Calculated properties

Task: estimate the HSE06 hybrid DFT result for Ni3PtAg5 [Imm2].
Answer: density of states within about 0.4 eV of the Fermi level 0.242 states/eV per atom, spin polarisation near the Fermi level -11.06 % and largest spin moment on one atom 0.980 μB

Task: estimate the OFR2 result for Cd replacing Al in Nb2AlC MAX phase (12.5% Cd-doped).
Answer: density of states within about 0.4 eV of the Fermi level 0.387 states/eV per atom

Q: What does r2SCAN meta-GGA give for Zr replacing Ti in tetragonal intermetallic Ti2ZnSn [No. 139] (on 1 of 18 sublattice sites)?
A: The density of states within about 0.4 eV of the Fermi level is 0.701 states/eV per atom.

Task: estimate the r2SCAN+rVV10 result for substitutional Mn in bcc Cr (on 1 of 32 sublattice sites) (remark: doubtful: the cells may be in different spin or electronic states, so their differences needn't come from the stated change).
Answer: density of states within about 0.4 eV of the Fermi level 0.268 states/eV per atom

Task: estimate the r2SCAN+SOC result for Hf replacing Ti (8-fold site) in hexagonal titanium nickel antimonide (Ti5NiSb3) [No. 193] (on 1 of 20 sublattice sites).
Answer: density of states within about 0.4 eV of the Fermi level 0.720 states/eV per atom

Task: estimate the HSE06 hybrid DFT result for Y substituting for W in δ-WN [P-6m2] (1 in 18) (remark: doubtful: the cells may differ in a second way, such as a distortion that only some of them made, so their differences needn't come from the stated change).
Answer: density of states within about 0.4 eV of the Fermi level 0.311 states/eV per atom

Q: What does HISS give for a neutral Sr antisite on the Li site in cubic lithium strontium niobium oxide (Li3SrNb4O12) [No. 204] (40-atom simulation cell)?
A: The density of states within about 0.4 eV of the Fermi level is 0.155 states/eV per atom.

Task: estimate the optB86b-vdW result for Mo replacing Ti (next to 6 Al and 6 Ti) in orthorhombic intermetallic TiAl [No. 51] (on 1 of 16 sublattice sites).
Answer: density of states within about 0.4 eV of the Fermi level 0.956 states/eV per atom

Q: What does r2SCAN+D3(BJ)-ATM+SOC give for a neutral Ag vacancy (14-fold site) in trigonal intermetallic Mg4Au2Ag3 [No. 164] (36-atom simulation cell)?
A: The density of states within about 0.4 eV of the Fermi level is 0.272 states/eV per atom.

Task: estimate the HSE12s result for a neutral S antisite on the Rh site in tetragonal palladium rhodium sulfide (PdRh2S4) [No. 141] (28-atom simulation cell).
Answer: density of states within about 0.4 eV of the Fermi level 0.397 states/eV per atom

Task: estimate the DFT (PBEsol) result for Pb replacing In in cubic intermetallic CaYAgIn [No. 216] (on 1 of 8 sublattice sites).
Answer: density of states within about 0.4 eV of the Fermi level 0.527 states/eV per atom

Q: What does r2SCAN meta-GGA give for S substituting for C (site 1 of 4) in Hf5ZrC4N2 [P3m1] (1 in 16)?
A: The density of states within about 0.4 eV of the Fermi level is 0.187 states/eV per atom.